Task: estimate the HSE03 result for the (100) facet of columbite TiO2 (6.9 Å slab).
Answer: ionization potential (IP) 8.71 eV
When TiO2 (phase not stated) is measured, the ionisation energy is 7.3 eV.

Task: estimate the PBEsol result for the (001) facet of monoclinic WNiO4 (7.4 Å slab).
Answer: ionization potential (IP) 6.26 eV

Task: estimate the rev-vdW-DF2 result for an ultrathin sheet of NiO8Cl2 in R-3 (2-layer).
Answer: ionization potential (IP) 8.12 eV

Task: estimate the LDA result for the (010) facet of polar orthorhombic ZrO2 (10.2 Å slab).
Answer: ionization potential (IP) 7.14 eV